DFT results

AcRh2O6 (P-31m)
functional: r²SCAN
formation energy: -1.7 eV per atom

EuIr2GeSi (I4mm)
functional: r²SCAN
formation energy: -0.9 eV per atom

Gd2HfN3 (P-3m1)
functional: r²SCAN
formation energy: -1.9 eV per atom

PbFe3O(PO4)3 (P21/m)
functional: r2SCAN+U
formation energy: -2.2 eV per atom

Nd2AuP3 (Pnma)
functional: r²SCAN
formation energy: -1.2 eV per atom

GdBiO2S (P3m1)
functional: r²SCAN
formation energy: -2.2 eV per atom

BiMnIn2S6 (P21/m)
functional: r2SCAN+rVV10
formation energy: -0.7 eV per atom

Mg17PdZn11 (Cm)
functional: r²SCAN
formation energy: -0.1 eV per atom